Calculated properties

wurtzite GaN with Er on 8.33% of the cation sites, stress-free, one quasi-random Ga44Er4N48 cell, uniform polarization reversal through the layered hexagonal structure by HSE06 on r2SCAN+rVV10 geometries (remark: not checked against measurements) -> polarization switching barrier 419.8 meV per formula unit
w-AlN:Lu with Lu at 8.33% of cation sites, (0001) film at -3% biaxial strain, one quasi-random Al44Lu4N48 cell, uniform polarization reversal through the layered hexagonal structure by HSE06 on r2SCAN+rVV10 geometries (remark: not checked against measurements) -> polarization switching barrier 657.7 meV per formula unit
wurtzite GaN with 4.17% Be on the cation sublattice and 4.17% O on the anion sublattice, stress-free, one quasi-random Ga46Be2N46O2 cell, lowest unconstrained path found for polarization reversal in 48 formula units by LDA (remark: not checked against measurements) -> polarization switching barrier 115.8 meV per formula unit
w-GaN:Lu with Lu at 8.33% of cation sites, (0001) film at +1% biaxial strain, one quasi-random Ga44Lu4N48 cell, lowest unconstrained path found for polarization reversal in 48 formula units by LDA (remark: not checked against measurements) -> polarization switching barrier 102.6 meV per formula unit
strontium-doped HfO2 in the polar Pca2_1 phase, Sr on 3.12% of cation sites with compensating V_O on 1.56% of O sites, (001) film at 0% biaxial strain, one quasi-random Hf31SrO63 cell, uniform polarization reversal with oxygen crossing the cation planes, through Pbcm by r2SCAN (remark: not checked against measurements) -> polarization switching barrier 175.2 meV per formula unit, energy of the switched state relative to the initial state, with the dopant sites unchanged -0.1 meV per formula unit, ½ΔP on switching, c-axis component 67.1 μC/cm2
w-Ga0.75Sc0.25N:Lu with Lu at 12.5% of cation sites, stress-free, one quasi-random Ga30Sc12Lu6N48 cell, uniform polarization reversal through the layered hexagonal structure by r2SCAN+rVV10 (remark: not checked against measurements) -> polarization switching barrier 180.2 meV per formula unit, energy of the switched state relative to the initial state, with the dopant sites unchanged 3.8 meV per formula unit, ½ΔP on switching, c-axis component 109.3 μC/cm2
ZrO2 (polar orthorhombic, No. 29) doped with Lu and Nb on 3.12% and 3.12% of the cation sites respectively, stress-free, one quasi-random Zr30LuNbO64 cell, uniform polarization reversal with the polar and spacer layers swapping roles by r2SCAN+rVV10 (remark: not checked against measurements; the band's highest image may be no saddle; another path to the same state is lower) -> polarization switching barrier 103.9 meV per formula unit
w-Al0.83Sc0.17N:In with In at 4.17% of cation sites, stress-free, one quasi-random Al38Sc8In2N48 cell, lowest unconstrained path found for polarization reversal in 48 formula units by PBEsol (remark: not checked against measurements) -> polarization switching barrier 75.6 meV per formula unit
w-AlN with 12.5% Hf and 4.17% compensating vacancies on the cation sublattice, stress-free, one quasi-random Al40Hf6N48 cell, lowest unconstrained path found for polarization reversal in 48 formula units by r2SCAN (remark: not checked against measurements) -> polarization switching barrier 66.4 meV per formula unit
w-ZnO:Be with Be at 50% of cation sites, stress-free, one quasi-random Zn24Be24O48 cell, lowest unconstrained path found for polarization reversal in 48 formula units by PBEsol (remark: not checked against measurements) -> polarization switching barrier 37.4 meV per formula unit
polar orthorhombic (Pca21) Hf0.5Zr0.5O2 with Mg on 6.25% of the cation sites and compensating vacancies on 3.12% of the O sites, stress-free, one quasi-random Hf15Zr15Mg2O62 cell, uniform polarization reversal with the polar and spacer layers swapping roles by LDA (remark: not checked against measurements) -> polarization switching barrier 49.3 meV per formula unit, energy of the switched state relative to the initial state, with the dopant sites unchanged 42.1 meV per formula unit, ½ΔP on switching, c-axis component 47.3 μC/cm2
wurtzite Zn0.67Mg0.33O with Sr on 8.33% of the cation sites, stress-free, one quasi-random Zn28Mg16Sr4O48 cell, lowest unconstrained path found for polarization reversal in 48 formula units by r2SCAN+rVV10 (remark: not checked against measurements) -> polarization switching barrier 49.5 meV per formula unit
Sc-doped wurtzite AlN (25% of cations replaced), dopants in full columns along [0001], stress-free, Al36Sc12N48 cell, lowest unconstrained path found for polarization reversal in 48 formula units by r2SCAN+rVV10 (remark: not checked against measurements) -> polarization switching barrier 76.3 meV per formula unit
Sn-doped polar orthorhombic Hf0.5Zr0.5O2 (Pca2₁) with Sn on 12.5% of cation sites, stress-free, one quasi-random Hf14Zr14Sn4O64 cell, uniform polarization reversal through the tetragonal structure by r2SCAN+rVV10 (remark: not checked against measurements; the tetragonal structure is no minimum here, so the path may pass by others) -> polarization switching barrier 57.1 meV per formula unit, energy of the switched state relative to the initial state, with the dopant sites unchanged 1.1 meV per formula unit, ½ΔP on switching, c-axis component 50.2 μC/cm2
w-Al0.75Sc0.25N:B with B at 8.33% of cation sites, (0001) film at +1% biaxial strain, one quasi-random Al32Sc12B4N48 cell, uniform polarization reversal through the layered hexagonal structure by LDA (remark: not checked against measurements) -> polarization switching barrier 132.4 meV per formula unit, energy of the switched state relative to the initial state, with the dopant sites unchanged 4.7 meV per formula unit
wz-AlN, (0001) film at -1% biaxial strain, uniform polarization reversal through the layered hexagonal structure by HSE06 on r2SCAN+rVV10 geometries (remark: not checked against measurements) -> polarization switching barrier 514.1 meV per formula unit